1. Zr5V2C2N5 [P1], neutral N vacancy (site 5 of 5), 28-atom cell, from the pure elements: HSE06 (remark: doubtful: it includes the strain energy of another functional's geometry) E_form 3.49 eV